r²SCAN+rVV10 gives a short-circuited Ru(0001)/Hf₀.₅Zr₀.₅O₂(111)/Ru(0001) capacitor with a polar Pca2_1 film (6 cation planes thick, ordered alloy, hcp Ru strained to fit the film, abrupt single-domain model, polarization counted from cubic fluorite, polarized from bottom to top, with one added O atom just under cation plane 6 from the bottom (by its place in the cubic fluorite), one per 45 Å², neutral cell) (remark: not checked against measurements; the added atom left the layer that it was put in) a relaxed separation between the added O and the closest Ru of 1.97 Å, a distance from the added O to the nearest O (after relaxation) of 2.42 Å and a relaxed separation between the added O and the closest Hf of 1.99 Å.